First-principles data

Ru(0001)-(2×2) with 0.25 ML of O in hcp sites, C atom (bonded to 2 H and 2 C; one of 2 alike) of intact adsorbed 3-hexyne, at a coverage of 0.99/nm² by RPBE ΔSCF on r2SCAN+rVV10 geometries (remark: its lab check passed, but had no case like this) => C 1s core-electron binding energy (CEBE) from E$_{F}$ on a scale anchored to one measured line 284.67 eV
clean Cu(111) surface, C atom (in C6H6N; bonded to H and 2 C, and to Cu of the surface) of the adsorbed product of the step aniline → NHPh* + H* (aniline dissociates at a bond to H), at a coverage of 1.14/nm² by RPBE ΔSCF on r2SCAN+rVV10 geometries (remark: its lab check passed, but had no case like this; the product may have lower forms) => C 1s core-electron binding energy (CEBE) from E$_{F}$ on a scale anchored to one measured line 284.25 eV